Simulation summary

According to r2SCAN+SOC, a neutral molybdenum vacancy in tetragonal PtRhMo2 in P4/mmm (32-atom supercell, referenced to the pure elements) (remark: doubtful: it includes the strain energy of another functional's geometry) has a formation enthalpy of 2.15 eV.
According to r2SCAN+SOC, a neutral tellurium vacancy in trigonal PtZrSe2Te2 in P-3m1 (24-atom supercell, referenced to the pure elements) (remark: doubtful: it includes the strain energy of another functional's geometry) has a formation enthalpy of 1.46 eV.
According to r²SCAN, a neutral barium vacancy in tetragonal CuBa4NaC2O10 in I-42m (36-atom supercell, referenced to the pure elements) has a formation enthalpy of 8.07 eV.
At the OFR2 level, a neutral phosphorus vacancy (site 1 of 4) in orthorhombic ordered AlP0.75As0.25 in Amm2 (32-atom supercell, referenced to the pure elements) shows a formation enthalpy of 4.24 eV.
At the GGA-PBEsol level, a neutral As-on-In antisite (site 2 of 2) in In2Al2PAs3 in P3m1 (32-atom cell, from the pure elements) shows a formation enthalpy of 1.41 eV.
According to r2SCAN-L, a neutral phosphorus vacancy in tetragonal IrLaSiP in P4/nmm (32-atom supercell, referenced to the pure elements) (remark: doubtful: it includes the strain energy of another functional's geometry) has a formation enthalpy of 1.94 eV.
According to MACE-MPA-0 (machine-learned potential), a neutral magnesium vacancy (site 1 of 2) in orthorhombic ordered Mg0.5Zn0.5O in Pmc21 (32-atom supercell, referenced to the pure elements) has a formation enthalpy of 6.93 eV.
According to r²SCAN, a neutral phosphorus antisite on the gold site in trigonal Zn2Au2Ba3P4 in P-3m1 (33-atom supercell, referenced to the pure elements) has a formation enthalpy of 1.20 eV.
At the GGA-PBEsol level, a neutral thallium antisite on the samarium site in rhombohedral TlSmS2 in R-3m (28-atom supercell, referenced to the pure elements) shows a formation enthalpy of 4.76 eV.
At the N12 level, a neutral nitrogen vacancy (site 2 of 4) in monoclinic ordered In0.5Ga0.5N in Cc (32-atom supercell, referenced to the pure elements) (remark: doubtful: it includes the strain energy of another functional's geometry) shows a formation enthalpy of 2.52 eV.
According to DFT-LDA, a neutral O interstitial in Y6As5Bi in C2/m (36-atom cell, from the pure elements) (remark: doubtful: it includes the strain energy of another functional's geometry) has a formation enthalpy of -2.36 eV.
According to r²SCAN, a neutral Sb vacancy (3-fold site) in Sb4O5Br2 in P21/c (44-atom cell, from the pure elements) has a formation enthalpy of 4.34 eV.
At the r²SCAN level, a neutral titanium vacancy in trigonal ordered Hf0.5Ti1.5C in P-3m1 (36-atom supercell, referenced to the pure elements) shows a formation enthalpy of 4.47 eV.
According to r²SCAN, a neutral sulfur vacancy (site 2 of 3) in monoclinic ordered ZnS0.5Se0.5 in Pm (24-atom supercell, referenced to the pure elements) has a formation enthalpy of 4.15 eV.
At the SevenNet-l3i5+D3(BJ) (machine-learned potential) level, a neutral Se vacancy in Zn6S3Se2Te in C222 (24-atom cell, from the pure elements) shows a formation enthalpy of 3.71 eV.
According to r²SCAN, a neutral Zr vacancy in ZrTi5C6 in P4/mmm (48-atom cell, from the pure elements) has a formation enthalpy of 8.94 eV.
According to PET-OMat-S (machine-learned potential), a neutral rhodium antisite on the platinum site in tetragonal PtRh2Fe in P4/mmm (32-atom supercell, referenced to the pure elements) has a formation enthalpy of 0.38 eV.
At the SOGGA level, a neutral Te-on-S antisite in Cd3ZnSTe3 in Amm2 (32-atom cell, from the pure elements) (remark: doubtful: it includes the strain energy of another functional's geometry) shows a formation enthalpy of -0.12 eV.
At the BEEF-vdW level, a neutral magnesium vacancy (14-fold site) in tetragonal AlMg3Sr4 in P4/mmm (32-atom supercell, referenced to the pure elements) (remark: doubtful: it includes the strain energy of another functional's geometry) shows a formation enthalpy of 0.63 eV.
At the GGA-PBEsol level, neutral hydrogen at an interstitial site in triclinic Ru3Ba2O10 in P-1 (30-atom supercell, referenced to the pure elements) shows a formation enthalpy of -1.90 eV.
At the r2SCAN+SOC level, a neutral arsenic vacancy (site 8 of 8) in triclinic ordered In0.375Ga0.625As in P1 (32-atom supercell, referenced to the pure elements) (remark: doubtful: it includes the strain energy of another functional's geometry) shows a formation enthalpy of 3.07 eV.
According to PET-OMat-S (machine-learned potential), a neutral platinum vacancy in tetragonal Ni4PdPtFe2 in P4/mmm (32-atom supercell, referenced to the pure elements) has a formation enthalpy of 2.33 eV.
At the PET-OMAD-S (machine-learned potential) level, a neutral Al vacancy (next to 4 Cu and 4 Rh) in Rh3CuAl4 in Pmmm (32-atom cell, from the pure elements) shows a formation enthalpy of 2.01 eV.
According to GGA-PBEsol, a neutral cobalt antisite on the ruthenium site (8-fold site) in rhombohedral Al3Ni2CoRu2 in R3m (32-atom supercell, referenced to the pure elements) has a formation enthalpy of 0.06 eV.